Simulation summary

formula, symmetry, case, functional, nearest-neighbor distance averaged over all atoms [angstrom], shortest Zr–X distance (X in the first shell) [angstrom], longest Zr bond length in the first coordination shell [angstrom]
Ba2 O6 Ti1 Zr1, P4/mmm, "-2.4% equibiaxial strain in (110), other strain components zero", DFT-PBE, 2.165, 2.030, 2.121